Relaxed structures from a DFT study of Ta(NtBu)(NEt2)3 adsorbed on Si(100)-(2×1), with one F on each dimer atom

They can include metastable forms and reference structures, such as a clean host or a free molecule. Learned potentials proposed many of the starting structures, and made any amorphous part.

A slab (C16F16H71N4Si112Ta), relaxed in r2SCAN+rVV10 with the first 64 atoms held:
220
Lattice="15.3747 0 0 0 15.3747 0 0 0 34" pbc="T T F"
H 1.139 0 5.004
H 2.704 0 5.004
H 4.983 0 5.004
H 6.548 0 5.004
H 8.826 0 5.004
H 10.392 0 5.004
H 12.67 0 5.004
H 14.236 0 5.004
H 1.137 3.844 5
H 2.707 3.844 5
H 4.98 3.844 5
H 6.551 3.844 5
H 8.824 3.844 5
H 10.394 3.844 5
H 12.668 3.844 5
H 14.238 3.844 5
H 1.139 7.687 5.004
H 2.704 7.687 5.004
H 4.983 7.687 5.004
H 6.548 7.687 5.004
H 8.826 7.687 5.004
H 10.392 7.687 5.004
H 12.67 7.687 5.004
H 14.236 7.687 5.004
H 1.137 11.531 5
H 2.707 11.531 5
H 4.98 11.531 5
H 6.551 11.531 5
H 8.824 11.531 5
H 10.394 11.531 5
H 12.668 11.531 5
H 14.238 11.531 5
Si 0 0 5.927
Si 3.844 0 5.927
Si 7.687 0 5.927
Si 11.531 0 5.927
Si 0 3.844 5.927
Si 3.844 3.844 5.927
Si 7.687 3.844 5.927
Si 11.531 3.844 5.927
Si 0 7.687 5.927
Si 3.844 7.687 5.927
Si 7.687 7.687 5.927
Si 11.531 7.687 5.927
Si 0 11.531 5.927
Si 3.844 11.531 5.927
Si 7.687 11.531 5.927
Si 11.531 11.531 5.927
Si 0 1.922 7.286
Si 3.844 1.922 7.286
Si 7.687 1.922 7.286
Si 11.531 1.922 7.286
Si 0 5.766 7.286
Si 3.844 5.766 7.286
Si 7.687 5.766 7.286
Si 11.531 5.766 7.286
Si 0 9.609 7.286
Si 3.844 9.609 7.286
Si 7.687 9.609 7.286
Si 11.531 9.609 7.286
Si 0 13.453 7.286
Si 3.844 13.453 7.286
Si 7.687 13.453 7.286
Si 11.531 13.453 7.286
Si 1.927 1.956 8.647
Si 13.452 1.953 8.633
Si 13.454 5.74 8.636
Si 1.923 9.635 8.641
Si 5.765 9.634 8.642
Si 9.609 9.636 8.641
Si 13.451 9.627 8.636
Si 1.924 13.437 8.64
Si 5.767 13.438 8.645
Si 9.604 13.443 8.646
Si 13.453 13.411 8.624
Si 5.765 1.957 8.651
Si 9.607 1.953 8.651
Si 1.927 5.728 8.652
Si 5.766 5.724 8.657
Si 9.603 5.727 8.65
Si 1.941 0.01 9.937
Si 5.778 0.012 9.943
Si 1.924 7.684 9.931
Si 5.763 7.684 9.932
Si 9.607 7.684 9.927
Si 13.449 7.683 9.93
Si 13.451 15.362 9.887
Si 9.581 0.013 9.955
Si 13.446 11.52 10.049
Si 1.95 3.837 10.099
Si 5.775 3.835 10.11
Si 9.579 3.838 10.095
Si 13.459 3.85 10.057
Si 1.918 11.538 10.051
Si 5.767 11.535 10.054
Si 9.614 11.539 10.052
Si 11.544 15.349 11.218
Si 15.361 15.372 11.211
Si 3.864 0.024 11.276
Si 7.666 0.059 11.319
Si 3.842 7.686 11.266
Si 7.688 7.688 11.257
Si 11.527 7.678 11.259
Si 15.373 7.687 11.254
Si 11.533 3.85 11.436
Si 11.533 11.521 11.445
Si 15.364 11.525 11.429
Si 3.84 11.558 11.432
Si 7.695 11.552 11.434
Si 0.003 3.84 11.453
Si 3.866 3.816 11.535
Si 7.674 3.78 11.544
Si 11.548 1.83 12.648
Si 15.344 1.823 12.686
Si 7.673 5.845 12.734
Si 11.525 5.835 12.733
Si 15.371 5.843 12.723
Si 11.529 9.527 12.721
Si 15.365 9.54 12.714
Si 3.828 9.567 12.694
Si 7.707 9.56 12.696
Si 3.871 13.545 12.712
Si 7.695 13.538 12.711
Si 11.546 13.516 12.709
Si 15.36 13.529 12.667
Si 3.858 1.798 12.829
Si 3.852 5.859 12.771
Si 7.544 1.807 12.919
Si 9.652 1.19 13.845
Si 1.857 1.164 13.906
Si 13.434 1.204 13.896
Si 1.904 6.517 13.926
Si 9.596 6.479 13.928
Si 13.45 6.478 13.928
Si 5.779 6.609 13.92
Si 1.918 8.933 13.913
Si 9.606 8.902 13.925
Si 13.451 8.898 13.924
Si 5.766 9.002 13.877
Si 1.906 14.102 13.874
Si 9.623 14.158 13.89
Si 13.463 14.163 13.904
Si 5.796 14.097 13.972
Si 5.535 1.108 14.4
H 5.976 3.92 14.747
H 3.539 3.419 14.813
H 7.908 2.613 15.284
F 1.854 13.338 15.289
F 9.988 1.638 15.366
F 1.719 1.79 15.382
F 13.443 1.759 15.403
F 9.581 5.922 15.438
F 13.457 5.937 15.439
F 13.453 9.446 15.432
F 1.924 9.476 15.423
F 5.765 9.54 15.39
F 9.601 9.453 15.433
F 5.792 13.268 15.354
F 13.491 13.618 15.415
F 9.609 13.664 15.422
F 1.852 6.023 15.459
F 5.811 6.299 15.506
F 4.245 0.467 15.61
C 5.539 3.557 15.693
C 4.042 3.775 15.713
H 3.836 4.838 15.814
N 5.963 2.146 15.897
C 7.43 2.131 16.144
H 7.741 1.083 16.152
H 5.987 4.14 16.493
H 3.553 3.297 16.57
H 1.457 15.321 16.857
H 2.977 14.481 16.979
H 7.874 3.911 17.312
C 7.945 2.828 17.387
H 9.003 2.58 17.483
H 4.878 13.934 17.483
C 2.226 15.002 17.571
Ta 4.71 1.317 17.718
H 1.081 2.884 17.657
H 6.534 13.508 17.784
H 0.117 1.428 17.891
H 1.327 13.102 17.993
N 2.848 0.8 18.188
H 3.89 5.219 18.214
C 5.66 13.98 18.247
H 8.675 0.12 18.321
H 7.422 2.508 18.282
C 0.75 2.157 18.4
N 5.947 0.019 18.525
C 1.603 14.004 18.541
H 6.348 5.055 18.573
N 4.885 2.731 18.771
H 0.699 14.394 19.008
C 1.941 1.507 19.093
H 0.13 2.674 19.136
H 4.816 12.215 19.144
H 8.306 13.974 19.136
H 2.748 4.307 19.208
C 3.708 4.824 19.214
H 2.304 13.726 19.33
C 8.306 15.058 19.251
C 5.216 13.179 19.464
C 6.922 0.22 19.595
H 2.521 2.267 19.607
C 4.848 3.886 19.637
C 6.163 4.672 19.578
H 6.972 1.288 19.801
H 1.581 0.815 19.865
H 7.009 4.053 19.879
H 3.64 5.669 19.903
H 4.439 13.713 20.012
H 9.011 15.306 20.047
H 6.044 12.982 20.146
H 6.109 5.526 20.256
H 6.563 15.121 20.517
C 4.635 3.405 21.079
H 3.694 2.864 21.18
H 5.444 2.736 21.375
H 4.619 4.256 21.764

A slab (C16F16H71N4Si112Ta), relaxed in r2SCAN+rVV10 with the first 64 atoms held:
220
Lattice="15.3747 0 0 0 15.3747 0 0 0 34" pbc="T T F"
H 1.139 0 5.004
H 2.704 0 5.004
H 4.983 0 5.004
H 6.548 0 5.004
H 8.826 0 5.004
H 10.392 0 5.004
H 12.67 0 5.004
H 14.236 0 5.004
H 1.137 3.844 5
H 2.707 3.844 5
H 4.98 3.844 5
H 6.551 3.844 5
H 8.824 3.844 5
H 10.394 3.844 5
H 12.668 3.844 5
H 14.238 3.844 5
H 1.139 7.687 5.004
H 2.704 7.687 5.004
H 4.983 7.687 5.004
H 6.548 7.687 5.004
H 8.826 7.687 5.004
H 10.392 7.687 5.004
H 12.67 7.687 5.004
H 14.236 7.687 5.004
H 1.137 11.531 5
H 2.707 11.531 5
H 4.98 11.531 5
H 6.551 11.531 5
H 8.824 11.531 5
H 10.394 11.531 5
H 12.668 11.531 5
H 14.238 11.531 5
Si 0 0 5.927
Si 3.844 0 5.927
Si 7.687 0 5.927
Si 11.531 0 5.927
Si 0 3.844 5.927
Si 3.844 3.844 5.927
Si 7.687 3.844 5.927
Si 11.531 3.844 5.927
Si 0 7.687 5.927
Si 3.844 7.687 5.927
Si 7.687 7.687 5.927
Si 11.531 7.687 5.927
Si 0 11.531 5.927
Si 3.844 11.531 5.927
Si 7.687 11.531 5.927
Si 11.531 11.531 5.927
Si 0 1.922 7.286
Si 3.844 1.922 7.286
Si 7.687 1.922 7.286
Si 11.531 1.922 7.286
Si 0 5.766 7.286
Si 3.844 5.766 7.286
Si 7.687 5.766 7.286
Si 11.531 5.766 7.286
Si 0 9.609 7.286
Si 3.844 9.609 7.286
Si 7.687 9.609 7.286
Si 11.531 9.609 7.286
Si 0 13.453 7.286
Si 3.844 13.453 7.286
Si 7.687 13.453 7.286
Si 11.531 13.453 7.286
Si 1.925 1.947 8.649
Si 9.607 1.954 8.644
Si 13.452 1.952 8.631
Si 13.452 5.746 8.63
Si 1.923 9.633 8.644
Si 5.763 9.639 8.645
Si 9.61 9.636 8.639
Si 13.454 9.633 8.638
Si 1.927 13.433 8.647
Si 5.767 13.441 8.649
Si 9.602 13.441 8.649
Si 13.454 13.409 8.622
Si 5.765 1.954 8.65
Si 1.929 5.723 8.652
Si 5.766 5.726 8.654
Si 9.602 5.73 8.652
Si 1.952 0.004 9.948
Si 9.584 0.02 9.949
Si 1.926 7.68 9.93
Si 5.764 7.685 9.93
Si 9.607 7.688 9.929
Si 13.455 7.687 9.927
Si 13.453 15.358 9.883
Si 5.764 0.014 9.951
Si 13.449 3.857 10.041
Si 1.956 3.828 10.094
Si 5.757 3.835 10.101
Si 9.582 3.834 10.091
Si 1.923 11.532 10.063
Si 5.757 11.539 10.064
Si 9.612 11.534 10.055
Si 13.459 11.525 10.056
Si 11.546 15.358 11.211
Si 15.362 15.358 11.208
Si 3.866 0.033 11.31
Si 7.667 0.068 11.308
Si 0.002 7.685 11.256
Si 3.845 7.675 11.264
Si 7.686 7.696 11.259
Si 11.533 7.688 11.253
Si 11.533 3.852 11.434
Si 15.367 3.856 11.422
Si 7.688 11.547 11.435
Si 11.54 11.531 11.438
Si 3.866 3.759 11.538
Si 7.664 3.808 11.522
Si 0 11.529 11.451
Si 3.835 11.544 11.462
Si 11.568 1.833 12.647
Si 15.341 1.842 12.633
Si 3.852 5.818 12.731
Si 7.686 5.848 12.732
Si 11.532 5.842 12.721
Si 15.373 5.836 12.722
Si 0.001 9.531 12.723
Si 3.839 9.537 12.717
Si 11.541 9.541 12.712
Si 7.684 9.557 12.713
Si 3.831 13.54 12.74
Si 7.686 13.55 12.684
Si 11.539 13.528 12.697
Si 15.361 13.535 12.704
Si 3.995 1.773 12.897
Si 7.637 1.845 12.899
Si 1.883 1.271 13.82
Si 9.687 1.192 13.865
Si 13.459 1.218 13.884
Si 1.925 6.474 13.916
Si 5.766 6.516 13.916
Si 9.613 6.521 13.905
Si 13.453 6.477 13.924
Si 1.923 8.894 13.922
Si 5.764 8.928 13.919
Si 9.61 8.932 13.903
Si 13.453 8.898 13.924
Si 1.888 14.214 13.901
Si 9.614 14.152 13.884
Si 13.447 14.176 13.907
Si 5.78 14.03 13.964
Si 5.957 1.037 14.501
H 3.888 3.103 14.983
F 5.872 13.05 15.248
F 1.647 1.922 15.287
F 9.972 1.702 15.369
F 13.456 1.789 15.385
F 1.911 5.939 15.434
F 13.445 5.931 15.434
F 9.632 6.053 15.445
F 1.925 9.43 15.436
F 13.45 9.442 15.434
F 5.764 9.453 15.436
F 9.613 9.457 15.421
F 9.624 13.574 15.384
F 13.445 13.639 15.42
F 1.858 13.698 15.43
H 3.47 0.388 15.493
F 5.784 6.011 15.451
F 7.283 0.766 15.621
H 5.457 3.666 15.555
C 4.575 3.083 15.841
N 5.059 1.68 16.053
H 8.336 2.841 16.247
C 3.973 0.713 16.411
H 8.023 4.553 16.411
H 10.464 3.921 16.655
H 3.665 4.78 16.724
H 5.461 14.528 16.78
H 3.228 1.233 17.009
C 8.345 3.665 16.967
C 3.885 3.752 17.012
H 3.801 14.031 17.029
C 4.493 14.865 17.151
H 9.172 1.023 17.328
H 2.934 3.276 17.253
C 9.763 3.86 17.486
H 9.3 14.668 17.452
Ta 6.473 1.625 17.889
H 4.511 3.768 17.901
H 7.712 6.179 17.894
H 7.042 12.932 17.895
C 9.057 0.193 18.027
N 7.356 3.368 18.007
H 5.997 5.773 17.977
H 10.06 3.026 18.123
H 9.854 4.784 18.06
H 4.583 15.067 18.217
N 7.662 0.155 18.468
C 6.93 5.777 18.541
H 8.65 12.885 18.619
H 11.057 0.534 18.755
C 7.595 13.066 18.828
C 7.266 4.385 19.056
C 10.058 0.369 19.163
N 5.366 1.752 19.259
H 6.819 6.46 19.385
C 7.357 14.457 19.407
H 7.263 12.305 19.537
H 8.212 4.419 19.612
H 2.961 0.587 19.672
H 6.31 14.555 19.695
H 9.79 1.228 19.784
H 3.048 3.108 19.752
H 6.502 4.053 19.756
H 10.107 14.863 19.805
H 7.944 14.576 20.329
C 3.643 0.57 20.524
C 4.599 1.768 20.478
H 4.417 3.939 20.505
H 4.192 15.002 20.514
C 3.774 3.059 20.564
H 3.043 0.606 21.435
H 3.232 3.095 21.511
H 6.171 0.786 21.604
H 6.253 2.551 21.645
C 5.574 1.697 21.66
H 5.029 1.703 22.607

A slab (C16F16H71N4Si112Ta), relaxed in r2SCAN+rVV10 with the first 64 atoms held:
220
Lattice="15.3747 0 0 0 15.3747 0 0 0 34" pbc="T T F"
H 1.139 0 5.004
H 2.704 0 5.004
H 4.983 0 5.004
H 6.548 0 5.004
H 8.826 0 5.004
H 10.392 0 5.004
H 12.67 0 5.004
H 14.236 0 5.004
H 1.137 3.844 5
H 2.707 3.844 5
H 4.98 3.844 5
H 6.551 3.844 5
H 8.824 3.844 5
H 10.394 3.844 5
H 12.668 3.844 5
H 14.238 3.844 5
H 1.139 7.687 5.004
H 2.704 7.687 5.004
H 4.983 7.687 5.004
H 6.548 7.687 5.004
H 8.826 7.687 5.004
H 10.392 7.687 5.004
H 12.67 7.687 5.004
H 14.236 7.687 5.004
H 1.137 11.531 5
H 2.707 11.531 5
H 4.98 11.531 5
H 6.551 11.531 5
H 8.824 11.531 5
H 10.394 11.531 5
H 12.668 11.531 5
H 14.238 11.531 5
Si 0 0 5.927
Si 3.844 0 5.927
Si 7.687 0 5.927
Si 11.531 0 5.927
Si 0 3.844 5.927
Si 3.844 3.844 5.927
Si 7.687 3.844 5.927
Si 11.531 3.844 5.927
Si 0 7.687 5.927
Si 3.844 7.687 5.927
Si 7.687 7.687 5.927
Si 11.531 7.687 5.927
Si 0 11.531 5.927
Si 3.844 11.531 5.927
Si 7.687 11.531 5.927
Si 11.531 11.531 5.927
Si 0 1.922 7.286
Si 3.844 1.922 7.286
Si 7.687 1.922 7.286
Si 11.531 1.922 7.286
Si 0 5.766 7.286
Si 3.844 5.766 7.286
Si 7.687 5.766 7.286
Si 11.531 5.766 7.286
Si 0 9.609 7.286
Si 3.844 9.609 7.286
Si 7.687 9.609 7.286
Si 11.531 9.609 7.286
Si 0 13.453 7.286
Si 3.844 13.453 7.286
Si 7.687 13.453 7.286
Si 11.531 13.453 7.286
Si 1.925 1.951 8.648
Si 5.763 1.951 8.649
Si 9.609 1.953 8.642
Si 13.452 1.952 8.64
Si 1.925 5.734 8.647
Si 5.764 5.735 8.648
Si 9.609 5.737 8.643
Si 13.452 5.739 8.641
Si 1.923 9.633 8.643
Si 5.764 9.634 8.645
Si 9.61 9.634 8.64
Si 13.452 9.637 8.641
Si 1.924 13.431 8.644
Si 5.764 13.431 8.645
Si 9.611 13.425 8.638
Si 13.451 13.423 8.637
Si 1.931 0.004 9.94
Si 5.76 0.004 9.941
Si 9.614 0 9.921
Si 1.925 7.684 9.935
Si 5.762 7.684 9.937
Si 9.608 7.686 9.931
Si 13.451 7.689 9.928
Si 13.451 15.373 9.918
Si 1.934 3.842 10.083
Si 5.758 3.843 10.084
Si 9.606 3.845 10.072
Si 13.453 3.846 10.067
Si 1.918 11.532 10.06
Si 5.767 11.533 10.064
Si 9.616 11.529 10.058
Si 13.449 11.531 10.063
Si 7.696 0 11.244
Si 11.535 15.373 11.247
Si 15.369 15.37 11.241
Si 3.845 0.014 11.289
Si 3.842 7.677 11.273
Si 7.687 7.686 11.261
Si 11.53 7.688 11.258
Si 15.372 7.69 11.254
Si 3.839 11.536 11.446
Si 7.698 11.53 11.443
Si 15.37 11.533 11.448
Si 0.001 3.846 11.457
Si 3.848 3.837 11.502
Si 7.683 3.842 11.469
Si 11.531 3.844 11.459
Si 11.531 11.533 11.458
Si 7.693 1.832 12.723
Si 11.536 1.838 12.715
Si 15.368 1.836 12.704
Si 7.684 5.846 12.739
Si 11.53 5.844 12.728
Si 15.371 5.848 12.724
Si 3.84 9.543 12.715
Si 7.695 9.54 12.718
Si 11.53 9.533 12.727
Si 15.368 9.538 12.718
Si 3.836 13.521 12.73
Si 7.707 13.528 12.702
Si 11.531 13.537 12.722
Si 15.368 13.531 12.711
Si 3.853 1.841 12.8
Si 3.842 5.845 12.772
Si 5.802 1.149 13.946
Si 1.89 1.189 13.93
Si 9.618 1.22 13.927
Si 13.456 1.21 13.92
Si 1.902 6.509 13.936
Si 5.774 6.524 13.941
Si 9.61 6.481 13.932
Si 13.452 6.48 13.93
Si 1.918 8.924 13.919
Si 5.766 8.936 13.915
Si 9.609 8.902 13.931
Si 13.452 8.901 13.929
Si 1.908 14.148 13.926
Si 5.782 14.116 13.902
Si 9.612 14.162 13.931
Si 13.453 14.165 13.922
F 1.757 1.723 15.436
F 13.461 1.764 15.424
F 9.646 1.852 15.398
F 9.617 5.932 15.438
F 13.454 5.931 15.436
F 1.919 9.475 15.424
F 5.765 9.486 15.42
F 9.607 9.452 15.436
F 13.455 9.452 15.434
F 5.823 13.531 15.397
F 9.614 13.548 15.411
F 1.861 13.575 15.424
F 13.457 13.615 15.428
F 5.928 1.58 15.483
F 1.839 6.026 15.464
F 5.809 6.071 15.481
H 4.691 3.823 15.651
H 3.105 4.26 16.316
H 6.838 3.951 16.443
H 3.721 2.605 16.498
C 4 3.658 16.482
H 3.369 15.363 16.793
H 8.33 0.237 16.997
H 3.979 12.953 17.149
H 5.055 15.133 17.229
H 7.729 2.793 17.42
C 7.051 3.645 17.477
C 4.037 15.058 17.62
H 1.301 0.292 17.749
H 8.642 5.097 17.699
H 9.777 14.876 17.717
C 4.657 4.026 17.812
H 4.927 5.09 17.818
C 8.946 0.187 17.899
H 6.937 13.7 17.874
C 3.748 13.608 17.99
H 9.347 1.183 18.092
H 1.62 1.992 18.094
N 5.821 3.205 18.125
C 7.731 4.791 18.217
H 2.7 13.453 18.248
H 7.08 5.665 18.288
C 1.462 1.014 18.552
H 3.902 3.905 18.6
H 8.355 12.973 18.648
N 3.927 0.622 18.729
H 4.365 13.308 18.84
C 7.541 13.689 18.784
H 0.549 1.053 19.148
C 8.09 15.09 19.078
H 7.993 4.478 19.23
N 7.006 0.637 19.26
Ta 5.544 1.646 19.347
C 2.647 0.624 19.427
H 6.912 13.351 19.61
H 2.458 15.015 19.88
H 9.793 14.377 20.231
H 2.722 1.323 20.267
C 8.943 15.054 20.351
H 9.322 0.678 20.578
H 5.559 4.926 20.625
H 3.654 3.331 20.668
N 5.354 2.238 21.229
H 8.344 14.71 21.196
C 4.401 3.318 21.475
C 5.048 4.696 21.561
H 4.298 5.467 21.752
H 7.036 1.382 22.097
C 6.08 1.801 22.417
H 3.828 3.105 22.387
H 5.784 4.736 22.366
H 5.146 15.241 22.612
H 6.307 2.665 23.055
C 5.308 0.76 23.218
H 4.332 1.139 23.528
H 5.858 0.475 24.117

A slab (C16F16H71N4Si112Ta), relaxed in r2SCAN+rVV10 with the first 64 atoms held:
220
Lattice="15.3747 0 0 0 15.3747 0 0 0 34" pbc="T T F"
H 1.139 0 5.004
H 2.704 0 5.004
H 4.983 0 5.004
H 6.548 0 5.004
H 8.826 0 5.004
H 10.392 0 5.004
H 12.67 0 5.004
H 14.236 0 5.004
H 1.137 3.844 5
H 2.707 3.844 5
H 4.98 3.844 5
H 6.551 3.844 5
H 8.824 3.844 5
H 10.394 3.844 5
H 12.668 3.844 5
H 14.238 3.844 5
H 1.139 7.687 5.004
H 2.704 7.687 5.004
H 4.983 7.687 5.004
H 6.548 7.687 5.004
H 8.826 7.687 5.004
H 10.392 7.687 5.004
H 12.67 7.687 5.004
H 14.236 7.687 5.004
H 1.137 11.531 5
H 2.707 11.531 5
H 4.98 11.531 5
H 6.551 11.531 5
H 8.824 11.531 5
H 10.394 11.531 5
H 12.668 11.531 5
H 14.238 11.531 5
Si 0 0 5.927
Si 3.844 0 5.927
Si 7.687 0 5.927
Si 11.531 0 5.927
Si 0 3.844 5.927
Si 3.844 3.844 5.927
Si 7.687 3.844 5.927
Si 11.531 3.844 5.927
Si 0 7.687 5.927
Si 3.844 7.687 5.927
Si 7.687 7.687 5.927
Si 11.531 7.687 5.927
Si 0 11.531 5.927
Si 3.844 11.531 5.927
Si 7.687 11.531 5.927
Si 11.531 11.531 5.927
Si 0 1.922 7.286
Si 3.844 1.922 7.286
Si 7.687 1.922 7.286
Si 11.531 1.922 7.286
Si 0 5.766 7.286
Si 3.844 5.766 7.286
Si 7.687 5.766 7.286
Si 11.531 5.766 7.286
Si 0 9.609 7.286
Si 3.844 9.609 7.286
Si 7.687 9.609 7.286
Si 11.531 9.609 7.286
Si 0 13.453 7.286
Si 3.844 13.453 7.286
Si 7.687 13.453 7.286
Si 11.531 13.453 7.286
Si 9.611 1.964 8.64
Si 13.45 1.955 8.638
Si 1.925 5.724 8.649
Si 13.453 5.738 8.642
Si 1.923 9.634 8.641
Si 5.763 9.635 8.641
Si 9.613 9.635 8.634
Si 13.452 9.631 8.64
Si 1.921 13.434 8.64
Si 5.765 13.437 8.644
Si 9.609 13.442 8.64
Si 13.452 13.422 8.635
Si 1.928 1.947 8.652
Si 5.76 1.949 8.652
Si 5.766 5.725 8.653
Si 9.605 5.729 8.651
Si 1.94 -0.001 9.945
Si 5.753 0.004 9.949
Si 9.604 0.023 9.926
Si 13.446 0 9.91
Si 1.922 7.68 9.926
Si 5.766 7.684 9.928
Si 9.611 7.688 9.925
Si 13.454 7.685 9.934
Si 9.623 11.535 10.04
Si 1.943 3.835 10.096
Si 5.762 3.834 10.099
Si 9.586 3.838 10.097
Si 13.453 3.847 10.069
Si 1.917 11.536 10.052
Si 5.759 11.535 10.054
Si 13.45 11.525 10.056
Si 15.364 0.004 11.227
Si 11.532 15.37 11.243
Si 7.687 0.062 11.255
Si 0.004 7.684 11.261
Si 3.842 7.676 11.255
Si 7.692 7.697 11.252
Si 11.529 7.685 11.261
Si 3.845 15.361 11.312
Si 7.703 11.546 11.407
Si 11.532 11.53 11.447
Si 15.37 11.527 11.439
Si 3.831 11.557 11.441
Si 0.002 3.841 11.461
Si 3.857 3.801 11.524
Si 7.666 3.808 11.523
Si 11.528 3.844 11.46
Si 7.707 13.551 12.63
Si 11.532 1.836 12.71
Si 15.369 1.832 12.71
Si 0.007 5.841 12.735
Si 11.528 5.843 12.735
Si 7.683 5.858 12.731
Si 0 9.537 12.723
Si 11.531 9.536 12.723
Si 3.82 9.555 12.679
Si 7.706 9.57 12.693
Si 11.533 13.525 12.717
Si 15.367 13.534 12.678
Si 3.894 1.79 12.827
Si 7.603 1.813 12.85
Si 3.862 5.847 12.753
Si 3.843 13.502 12.787
Si 1.902 1.176 13.919
Si 9.614 1.191 13.901
Si 13.45 1.199 13.912
Si 1.931 6.488 13.935
Si 9.603 6.492 13.931
Si 13.456 6.481 13.93
Si 5.783 6.606 13.905
Si 1.927 8.911 13.92
Si 9.604 8.914 13.924
Si 13.453 8.902 13.925
Si 5.759 8.995 13.854
Si 1.88 14.138 13.936
Si 5.827 14.125 13.895
Si 9.595 14.153 13.887
Si 13.46 14.156 13.904
Si 5.731 1.121 14.24
H 7.068 3.668 14.706
H 4.67 3.798 14.654
F 6.172 13.403 15.299
F 1.786 1.731 15.429
F 9.735 1.67 15.438
F 13.454 1.736 15.428
F 13.456 5.944 15.443
F 9.595 5.951 15.445
F 13.455 9.446 15.436
F 1.949 9.472 15.428
F 5.733 9.525 15.375
F 9.592 9.466 15.432
F 1.621 13.539 15.406
F 9.555 13.617 15.406
F 13.471 13.609 15.415
F 1.931 5.952 15.453
F 5.838 6.321 15.491
C 4.568 3.68 15.74
F 3.984 14.842 15.726
C 7.08 3.555 15.796
N 5.662 1.476 15.93
H 3.641 3.137 15.917
H 7.933 2.936 16.067
H 7.223 4.55 16.217
H 4.473 4.676 16.168
C 5.78 2.932 16.312
H 4.548 11.938 16.323
H 3.265 13.045 16.76
H 7.83 15.305 16.871
H 7.531 12.28 16.99
H 6.383 10.958 17.197
C 4.077 12.455 17.169
H 3.127 2.129 17.441
Ta 5.001 15.327 17.381
H 2.658 10.919 17.613
C 6.954 11.72 17.726
H 9.937 0.705 17.798
C 5.801 3.135 17.829
N 5.045 13.377 17.799
H 1.719 1.234 17.914
H 8.765 1.999 18
H 5.703 4.203 18.035
C 7.93 15.358 17.962
C 3.49 11.414 18.116
C 9.02 0.987 18.315
C 2.687 1.59 18.28
H 4.988 2.625 18.343
H 6.737 2.789 18.256
H 8.264 14.36 18.274
H 4.209 10.642 18.393
H 7.655 11.207 18.389
N 6.596 0.263 18.513
H 1.632 13.868 18.511
N 3.544 0.436 18.579
C 6.067 12.644 18.552
H 3.108 11.874 19.03
H 1.955 3.432 19.105
H 6.685 13.367 19.07
H 5.566 12.056 19.331
H 9.232 0.999 19.384
H 0.9 15.183 19.437
C 2.484 2.542 19.45
C 1.669 14.41 19.458
C 3.058 14.987 19.695
H 3.775 14.181 19.843
C 6.586 0.7 19.911
H 3.436 2.858 19.882
H 7.185 1.615 20.001
H 5.562 0.981 20.163
H 1.887 2.089 20.242
H 1.416 13.716 20.261
H 3.061 0.217 20.61
H 8.084 14.679 20.669
C 7.093 15.056 20.927
H 6.417 14.205 21.014
H 7.165 0.156 21.908
